DFT-PBEsol run on magnesium cadmium zinc oxide (Mg2CdZn3O6) (Pmmm, orthorhombic) (remark: doubtful: the cell and its end members may not have kept one structure) finished: mixing enthalpy with respect to Pmmm MgZnO2 and Pmmm CdZnO2 = 31.81 meV atom⁻¹